Computed values

| formula | symmetry | system | method | remark | result |
|---|---|---|---|---|---|
| wurtzite AlN | - | gallium on the aluminum site neighboring zirconium on the aluminum site, charge 0, spin 1/2, about Cs symmetry, nucleus: Al with 4 N at 1.85 to 1.90 Å, 3.21 Å from the atom with the most spin, mean of 2 alike | PBEsol on HSE06 geometries | the isotropic part lacks core polarization | isotropic hyperfine parameter a for ²⁷Al 19.4 MHz; ²⁷Al dipolar hyperfine coupling b (A∥ = a_iso + 2b) 1.34 MHz |
| ordered Hf0.5Zr0.5O2 | #7 | cobalt on the hafnium site, polar orthorhombic phase, Hf and Zr in alternate (001) planes, charge +1, spin 1, about C1 symmetry, nucleus: Hf with 7 O at 2.01 to 2.55 Å, 4.09 Å from the atom with the most spin | HSE06 | hardly checked against measurements for such a metal; a lower, rearranged state exists; the ground state is unsure; the isotropic part lacks core polarization | A_iso(¹⁷⁷Hf) -3.22 MHz; axial part (A∥ − A_iso)/2 of the ¹⁷⁷Hf hyperfine tensor -0.15 MHz |
| gaseous BH3(thf) | - | name: trihydrido(tetrahydrofuran)boron | binary-encounter-Bethe (BEB) theory on G0W0 levels//ωB97X-D3(BJ) | not checked against measurements | 100 eV total electron ionisation (EI) cross-section 15.0 Å²; 200 eV total electron ionisation (EI) cross-section 12.0 Å²; 500 eV total electron ionisation (EI) cross-section 7.03 Å²; 1000 eV total electron ionisation (EI) cross-section 4.27 Å² |
| α-cristobalite SiO2(101) with 4.9 single silanols per nm² | - | band of the antisymmetric C-H stretch of CH3 bonded to Si (6 modes per cell) at the reacting site before the step O-SiMe3* + GaMe3 → O-GaMe2* + SiMe4 (earlier: SiMe3(NMe2) binds at O-H and loses NMe2 as HNMe2), 1.6 nm² cell | PBEsol | not checked against measurements | IR intensity per cell with the field normal to the surface 7.7 km/mol |